Rh2VSb [I4/mmm]
functional: r2SCAN meta-GGA
modulus of rigidity: 95 GPa
Young modulus: 245 GPa

Li2Ga7 [C2/m]
functional: r2SCAN meta-GGA
modulus of rigidity: 45 GPa
Young modulus: 105 GPa

FeCoSi [Pnma]
functional: r2SCAN meta-GGA
modulus of rigidity: 50 GPa
Young modulus: 137 GPa

sodium hydrosulfide [P21/m]
functional: r2SCAN meta-GGA
modulus of rigidity: 11.1 GPa
Young modulus: 29 GPa

ScAlB2O6 [C2/c]
functional: r2SCAN meta-GGA
modulus of rigidity: 159.1 GPa
Young modulus: 389 GPa

LiYGe [P-62m]
functional: DFT (PBE)
modulus of rigidity: 47 GPa
Young modulus: 112 GPa

HfVF6 [R-3]
functional: r²SCAN+U
modulus of rigidity: 17 GPa
Young modulus: 28 GPa

ScMoRe [Imma]
functional: r2SCAN meta-GGA
modulus of rigidity: 72 GPa
Young modulus: 194 GPa